First-principles data

a single F-for-O substitution in an amorphous InGaZnO₄ model obtained by cooling at 270 K ps⁻¹ (O site with Ga–O = 1.88 Å, In–O = 2.08, 2.36 Å and Zn–O = 2.28 Å before defect formation) was studied in hybrid DFT (HSE06) (remark: a learned potential made the glass; not checked against measurements; one site in one model; includes a lasting rearrangement of the glass), where its (1+/1-) transition level below the conduction band equals -0.47 eV.